Calculated properties

Cu2GeSe3 (copper germanium selenide) [No. 9], uniaxial strain ∥ [100]: +1%, transverse dimensions constant by DFT (PBEsol) -> energy difference ΔE with respect to the unstrained lattice 0.707 meV atom⁻¹, uniaxial stress (tension positive) 1.151 GPa
BaMg2Si2O7 [C2/c], -2% uniaxial strain along [100] by r2SCAN+D3(BJ)-ATM+SOC -> energy difference ΔE with respect to the unstrained lattice 1.354 meV atom⁻¹, uniaxial stress (tension positive) -1.708 GPa
MoSi2-type Ti2Pd, +1.5% strain applied along the [001] axis by PET-OMat-S (machine-learned potential) -> energy difference ΔE with respect to the unstrained lattice 0.823 meV atom⁻¹, uniaxial stress (tension positive) 1.008 GPa
SrSn3Ti4O12 [No. 38], -1% strain applied along the [010] axis by DFT (PBEsol) -> energy difference ΔE with respect to the unstrained lattice 0.466 meV atom⁻¹, uniaxial stress (tension positive) -1.240 GPa
SnSi3O8 [C2], +1.5% biaxial strain in the (001) plane by MACE-MPA-0+D3(BJ) (machine-learned potential) -> energy difference ΔE with respect to the unstrained lattice 0.742 meV atom⁻¹, half-trace of the in-plane stress tensor (compression negative) 0.522 GPa
Cs2SiH6 [No. 225], uniaxial strain ∥ [001]: +2%, transverse dimensions constant by DFT-LDA -> energy difference ΔE with respect to the unstrained lattice 0.486 meV atom⁻¹, uniaxial stress (tension positive) 0.688 GPa
In6P4AsSb [P3m1], -3% biaxial strain in the (0001) plane by rMS-RPBEl -> energy difference ΔE with respect to the unstrained lattice 20.03 meV atom⁻¹, half-trace of the in-plane stress tensor (compression negative) -3.864 GPa
Ge2Ga2Te5 [P-3m1], -0.5% biaxial strain in the (0001) plane by r2SCAN+rVV10 (remark: doubtful) -> energy difference ΔE with respect to the unstrained lattice 0.541 meV atom⁻¹
SrAl2O4 [P21], -1.5% biaxial strain in the (100) plane, other dimensions held by MACE-MPA-0+D3(BJ) (machine-learned potential) -> energy difference ΔE with respect to the unstrained lattice 3.235 meV atom⁻¹, half-trace of the in-plane stress tensor (compression negative) -2.561 GPa
ordered Ga0.75Al0.25P0.25As0.75 [No. 156], +2% isotropic strain within the (10-10) plane by GFN1-xTB (tight binding) -> energy difference ΔE with respect to the unstrained lattice 6.467 meV atom⁻¹, half-trace of the in-plane stress tensor (compression negative) 2.250 GPa
tetragonal dimolybdenum nitride, uniaxial strain ∥ [110]: +2.4%, transverse dimensions constant by MACE-MPA-0 (machine-learned potential) -> energy difference ΔE with respect to the unstrained lattice 9.165 meV atom⁻¹, uniaxial stress (tension positive) 9.616 GPa
t-hafnium(IV) oxide, shear strain of +1.5% between the [001] and [110] directions by PET-OMat-S+D3(BJ) (machine-learned potential) -> energy difference ΔE with respect to the unstrained lattice 0.235 meV atom⁻¹, τ 0.420 GPa
CuNiAl12 [No. 148], -1% strain applied along the [11-20] axis by EAM (force field) -> energy difference ΔE with respect to the unstrained lattice 0.524 meV atom⁻¹, uniaxial stress (tension positive) -1.059 GPa
CoGaAl [No. 131], uniaxial strain ∥ [001]: +3%, transverse dimensions constant by MACE-MPA-0 (machine-learned potential) -> energy difference ΔE with respect to the unstrained lattice 10.95 meV atom⁻¹, uniaxial stress (tension positive) 7.499 GPa
SnGe5Se12 [C2], +1% uniaxial strain along [100] by MACE-MPA-0+D3(BJ) (machine-learned potential) -> energy difference ΔE with respect to the unstrained lattice 0.309 meV atom⁻¹, uniaxial stress (tension positive) 0.346 GPa
MgCd2Zn3Te6 [No. 8], -2.25% (010) biaxial strain, out-of-plane dimension fixed by PET-OMat-S (machine-learned potential) -> energy difference ΔE with respect to the unstrained lattice 9.544 meV atom⁻¹, half-trace of the in-plane stress tensor (compression negative) -2.197 GPa
Ba2Ir3O8 [No. 12], +2.4% isotropic strain within the (001) plane by DFT (r2SCAN) -> energy difference ΔE with respect to the unstrained lattice 7.824 meV atom⁻¹, half-trace of the in-plane stress tensor (compression negative) 3.589 GPa
Zn3V2O8 (trizinc divanadate) [No. 166], +2% isotropic strain within the (0001) plane by DFT (r2SCAN) -> energy difference ΔE with respect to the unstrained lattice 5.730 meV atom⁻¹, half-trace of the in-plane stress tensor (compression negative) 4.050 GPa
LaAg2O4 [I41/a], -1.5% biaxial strain in the (001) plane by DFT (PBEsol) -> energy difference ΔE with respect to the unstrained lattice 3.510 meV atom⁻¹, half-trace of the in-plane stress tensor (compression negative) -2.569 GPa
BaRh3Zn2 [No. 191], -2.4% isotropic strain within the (0001) plane by DFT (r2SCAN) -> energy difference ΔE with respect to the unstrained lattice 13.86 meV atom⁻¹, half-trace of the in-plane stress tensor (compression negative) -5.344 GPa
TiPt2Al [No. 123], -3% isotropic strain within the (001) plane by hybrid DFT (HSE06) (remark: doubtful) -> energy difference ΔE with respect to the unstrained lattice 31.29 meV atom⁻¹
Cu2SiSe3 [Cc], +1.5% biaxial strain in the (010) plane by DFT (PBEsol) -> energy difference ΔE with respect to the unstrained lattice 3.524 meV atom⁻¹, half-trace of the in-plane stress tensor (compression negative) 1.877 GPa
CoAg4Cu3 [No. 156], -1.5% isotropic strain within the (10-10) plane by MACE-MPA-0 (machine-learned potential) -> energy difference ΔE with respect to the unstrained lattice 3.324 meV atom⁻¹, half-trace of the in-plane stress tensor (compression negative) -2.401 GPa
MoIr [No. 62], uniaxial strain ∥ [001]: -3%, transverse dimensions constant by PET-OMAD-S (machine-learned potential) -> energy difference ΔE with respect to the unstrained lattice 22.10 meV atom⁻¹, uniaxial stress (tension positive) -17.08 GPa